DFT results

* polar orthorhombic HfO2 (space group Pca2_1) with 6.25% of the cations replaced by La and 6.25% by Ta, zero stress, one Hf28La2Ta2O64 special quasirandom structure (SQS): r2SCAN+rVV10 ECN(La) 6.8, mean interatomic distance from La to its bonded neighbors 2.365 Å, ECN(Hf) 6.7, mean interatomic distance from Hf to its bonded neighbors 2.134 Å, ECN(Ta) 6.5, mean interatomic distance from Ta to its bonded neighbors 2.045 Å
* lanthanum-doped ZrO2, monoclinic P21/c polymorph, 12.5% cation-site substitution, 3.12% of O sites vacant as compensation, in-plane lattice fixed to the polar phase's (001) plane at -2% biaxial strain, most stable orientation of this phase, one Zr28La4O62 special quasirandom structure: r2SCAN+rVV10 ECN(La) 6.5, mean interatomic distance from La to its bonded neighbors 2.384 Å, ECN(Zr) 6.3, mean interatomic distance from Zr to its bonded neighbors 2.118 Å, ECN(O) 3.2, mean interatomic distance from O to its bonded neighbors 2.131 Å
* La-doped rutile TiO2 with 1 La replacing Ti and 1 interstitial H per 8 formula units, lowest-energy configuration found, zero stress, space group P1: r2SCAN+rVV10 (remark: not checked against measurements; the rutile cell is partly reconstructed) effective co-ordination number of lanthanum 5.9, maximum atomic displacement of La relative to its ideal position 0.52 Å, maximum atomic displacement of O relative to its ideal position 0.53 Å, ⟨H–X⟩ bond length 0.968 Å, length of the shortest bond to any hydrogen atom 0.968 Å, effective co-ordination number of hydrogen 1
* La,Sc-codoped m-HfO2 (P21/c), 6.25% La and 6.25% Sc per cation site, compensating V_O on 3.12% of O sites, zero stress, one Hf28La2Sc2O62 special quasirandom structure (SQS): r2SCAN+rVV10 ECN(La) 6.9, mean interatomic distance from La to its bonded neighbors 2.403 Å, ECN(Hf) 6.5, mean interatomic distance from Hf to its bonded neighbors 2.123 Å, ECN(Sc) 5.7, mean interatomic distance from Sc to its bonded neighbors 2.111 Å